Simulation summary

Within r²SCAN, VCrSi4 (C2/m) is found to have a reflectivity for light of wavelength 450 nm of 48 %, a reflectivity for light of wavelength 550 nm of 45 %, a reflectivity for light of wavelength 633 nm of 42 % and a reflectivity for light of wavelength 650 nm of 41 %.
Ir2W (Pnma, #62) was studied in r²SCAN, where its reflectivity for light of wavelength 450 nm equals 61 %, its reflectivity for light of wavelength 550 nm equals 59 %, its reflectivity for light of wavelength 633 nm equals 58 % and its reflectivity for light of wavelength 650 nm equals 58 %.
In3IrNi2Y3 (P-62m, #189) was studied in r²SCAN, where its reflectivity for light of wavelength 450 nm equals 51 %, its reflectivity for light of wavelength 550 nm equals 50 %, its reflectivity for light of wavelength 633 nm equals 49 % and its reflectivity for light of wavelength 650 nm equals 49 %.
Within r²SCAN, Ir5Hf3 (Cmmm, #65) is found to have a reflectivity for light of wavelength 450 nm of 49 %, a reflectivity for light of wavelength 550 nm of 54 %, a reflectivity for light of wavelength 633 nm of 54 % and a reflectivity for light of wavelength 650 nm of 54 %.
NiCaAs2 (I4/mmm, #139) was studied in r²SCAN, where its reflectivity for light of wavelength 450 nm equals 47 %, its reflectivity for light of wavelength 550 nm equals 55 %, its reflectivity for light of wavelength 633 nm equals 64 % and its reflectivity for light of wavelength 650 nm equals 65 %.
Zn2AgMg (P4mm, #99) was studied in r²SCAN, where its reflectivity for light of wavelength 450 nm equals 82 %, its reflectivity for light of wavelength 550 nm equals 81 %, its reflectivity for light of wavelength 633 nm equals 78 % and its reflectivity for light of wavelength 650 nm equals 77 %.
Within r²SCAN, AlHgSr (Imm2, #44) is found to have a reflectivity for light of wavelength 450 nm of 51 %, a reflectivity for light of wavelength 550 nm of 57 %, a reflectivity for light of wavelength 633 nm of 58 % and a reflectivity for light of wavelength 650 nm of 56 %.
InZrAg2 (P4mm, #99) was studied in r²SCAN, where its reflectivity for light of wavelength 450 nm equals 49 %, its reflectivity for light of wavelength 550 nm equals 43 %, its reflectivity for light of wavelength 633 nm equals 45 % and its reflectivity for light of wavelength 650 nm equals 47 %.
Ga2TaZr (Pnma, #62) was studied in r²SCAN, where its reflectivity for light of wavelength 450 nm equals 46 %, its reflectivity for light of wavelength 550 nm equals 49 %, its reflectivity for light of wavelength 633 nm equals 53 % and its reflectivity for light of wavelength 650 nm equals 53 %.
Sc2RhGa8 (P4/mmm) was studied in r²SCAN, where its reflectivity for light of wavelength 450 nm equals 62 %, its reflectivity for light of wavelength 550 nm equals 62 %, its reflectivity for light of wavelength 633 nm equals 63 % and its reflectivity for light of wavelength 650 nm equals 62 %.
Ga4In3Zn2 (P-1, #2) was studied in r²SCAN, where its reflectivity for light of wavelength 450 nm equals 83 %, its reflectivity for light of wavelength 550 nm equals 81 %, its reflectivity for light of wavelength 633 nm equals 78 % and its reflectivity for light of wavelength 650 nm equals 78 %.
Within r²SCAN, Ni5InTe (P4/mmm) is found to have a reflectivity for light of wavelength 450 nm of 49 %, a reflectivity for light of wavelength 550 nm of 61 %, a reflectivity for light of wavelength 633 nm of 67 % and a reflectivity for light of wavelength 650 nm of 68 %.
Ag7Cu2 (I4/mmm, #139) was studied in r²SCAN, where its reflectivity for light of wavelength 450 nm equals 69 %, its reflectivity for light of wavelength 550 nm equals 86 %, its reflectivity for light of wavelength 633 nm equals 94 % and its reflectivity for light of wavelength 650 nm equals 95 %.
Within r²SCAN, Pt2Mg5Ca (Immm, #71) is found to have a reflectivity for light of wavelength 450 nm of 65 %, a reflectivity for light of wavelength 550 nm of 69 %, a reflectivity for light of wavelength 633 nm of 74 % and a reflectivity for light of wavelength 650 nm of 74 %.
Ga4PtRh2Ru (R-3m, #166) was studied in r²SCAN, where its reflectivity for light of wavelength 450 nm equals 46 %, its reflectivity for light of wavelength 550 nm equals 50 %, its reflectivity for light of wavelength 633 nm equals 54 % and its reflectivity for light of wavelength 650 nm equals 53 %.
Within r²SCAN, ScTa5C5 (C2/m) is found to have a reflectivity for light of wavelength 450 nm of 47 %, a reflectivity for light of wavelength 550 nm of 48 %, a reflectivity for light of wavelength 633 nm of 46 % and a reflectivity for light of wavelength 650 nm of 46 %.
Within r²SCAN, Zn2Rh5U (I4/mmm, #139) is found to have a reflectivity for light of wavelength 450 nm of 61 %, a reflectivity for light of wavelength 550 nm of 60 %, a reflectivity for light of wavelength 633 nm of 59 % and a reflectivity for light of wavelength 650 nm of 59 %.
Within r²SCAN, AuV2N (R-3m, #166) is found to have a reflectivity for light of wavelength 450 nm of 56 %, a reflectivity for light of wavelength 550 nm of 58 %, a reflectivity for light of wavelength 633 nm of 56 % and a reflectivity for light of wavelength 650 nm of 56 %.
Within r²SCAN, MgMnNi2C (P4/mmm) is found to have a reflectivity for light of wavelength 450 nm of 49 %, a reflectivity for light of wavelength 550 nm of 51 %, a reflectivity for light of wavelength 633 nm of 57 % and a reflectivity for light of wavelength 650 nm of 57 %.
InPd3Ti (C2/c, #15) was studied in r²SCAN, where its reflectivity for light of wavelength 450 nm equals 53 %, its reflectivity for light of wavelength 550 nm equals 52 %, its reflectivity for light of wavelength 633 nm equals 55 % and its reflectivity for light of wavelength 650 nm equals 55 %.
Within r²SCAN, ZnSrGe (P63/mmc, #194) is found to have a reflectivity for light of wavelength 450 nm of 42 %, a reflectivity for light of wavelength 550 nm of 54 %, a reflectivity for light of wavelength 633 nm of 54 % and a reflectivity for light of wavelength 650 nm of 53 %.
Ir4TiY2Si3 (P-4m2, #115) was studied in r²SCAN, where its reflectivity for light of wavelength 450 nm equals 48 %, its reflectivity for light of wavelength 550 nm equals 44 %, its reflectivity for light of wavelength 633 nm equals 45 % and its reflectivity for light of wavelength 650 nm equals 46 %.
Within r²SCAN, Ga5Ag2 (C2/m, #12) is found to have a reflectivity for light of wavelength 450 nm of 77 %, a reflectivity for light of wavelength 550 nm of 79 %, a reflectivity for light of wavelength 633 nm of 79 % and a reflectivity for light of wavelength 650 nm of 80 %.
Within r²SCAN, Rh2TbSi2 (I4/mmm, #139) is found to have a reflectivity for light of wavelength 450 nm of 40 %, a reflectivity for light of wavelength 550 nm of 55 %, a reflectivity for light of wavelength 633 nm of 56 % and a reflectivity for light of wavelength 650 nm of 58 %.